Calculated properties

HSE06+BSE predicts that triclinic C$_{12}$H$_{10}$Cl$_{2}$HgN$_{2}$O$_{4}$ (P-1) (at 1 GPa) has a lowest direct exciton binding energy of 1.046 eV.

DFT (LDA) predicts that SrPdMnGe2 (I-4m2) has a D(E) averaged from about 0.2 eV below to about 0.2 eV above E$_{F}$ of 0.779 states/eV per atom, a spin polarization ratio near the Fermi energy of -3.28 %, a maximum spin magnetic moment on a single atom of 2.403 μ_B, a magnetocrystalline anisotropy energy (MAE, easy axis positive) of 0.073 meV/atom, a magnetocrystalline anisotropy energy per unit volume (positive values favor an easy axis) of 0.645 MJ/m³ and an orbital magnetic moment of the most magnetic element of 0.008 μ_B.

DFT-r2SCAN predicts that rhombohedral ZrPbAl$_{2}$O$_{6}$ (R3) has an electron effective mass m* of 2.06 mₑ.

MACE-MPA-0 (machine-learned potential) predicts that tetragonal K$_{2}$Mg$_{2}$SbBi (I-4m2) has a formation energy per atom of -0.5 eV/atom.